First-principles data

With DFT (PBEsol), we obtain for Ir3Sn2Pb (space group R32) a V/N of 19.7 Å³ per atom.
Calculations on Y6Ru4AgAu (space group I4/mmm) with PET-OMAD-S (machine-learned potential) yield an enthalpy of formation of -0.42 eV/atom.
With r2SCAN meta-GGA, we obtain for V2Mn3Al (space group Cmmm) (remark: doubtful) a lattice parameter a of 4.244 angstrom, a lattice constant b of 12.73 angstrom, a unit-cell parameter c of 3.035 angstrom, a mass density of 5.946 g/cm^3, a ⟨dNN⟩ of 2.588 angstrom and a shortest Mn–X distance (X in the first shell) of 2.567 angstrom.
With MS2, we obtain for GeNi3Si2 (space group P4mm) an enthalpy of formation of -0.14 eV/atom.
Calculations on tetragonal SrC2 (space group I4/mmm) (-1.5% biaxial strain in the (001) plane) with SCAN0 yield a theoretical direct gap Eg,dir of 4.654 eV.
With HSE06+D3(BJ), we obtain for ordered Cd0.5Hg0.5Sb2S4 (space group C2/m) a theoretical bandgap energy of 1.40 eV.
Calculations on AgTi4 (space group I4/mmm) with EAM (force field) yield a lowest zone-center optical phonon frequency (negative if imaginary) of 82.57 cm⁻¹.
With r2SCAN meta-GGA, we obtain for Mg2B (space group P-3m1) a ρph(300 K) in the ab plane of 5.362 uOhm cm, a c-axis ρe-ph at 300 K of 9.068 uOhm cm, an electron-phonon coupling strength λ of 0.259 and an electronic mean free path ℓ at 300 K of 22.53 nm.
Calculations on EuMn2P2 (space group P-3m1) with MVS yield a density of states within about 0.2 eV of the Fermi energy of 0.816 states/eV per atom, a spin polarisation near the Fermi level of 18.00 % and a largest local magnetic moment (spin contribution) of 6.429 μ_B.
Calculations on MgCu2SiSSe3 (space group Cm) with DFT-LDA yield a conduction-band effective mass of 0.15 m_0.
With HSE06 hybrid DFT, we obtain for Co4CuAgAl2 (space group Cmmm) an enthalpy of formation of -0.20 eV/atom.
With PBEsol on HSE06 bands+SOC, we obtain for Al3P2As (space group P3m1) (+2.25% equibiaxial strain in (0001)) an isotropic average of the electron mobility at T = 300 K of 425.6 cm2/V·s, a mean electron mobility in the plane of strain at 300 K of 472.6 cm2/V·s, an electron mobility μe normal to the strain plane at 300 K of 331.4 cm2/V·s, a directionally averaged hole mobility at 300 K of 182.2 cm2/V·s, a μh (strain-plane average, 300 K) of 109.5 cm2/V·s and a mobility of holes along the normal to the strained plane at T = 300 K of 327.5 cm2/V·s.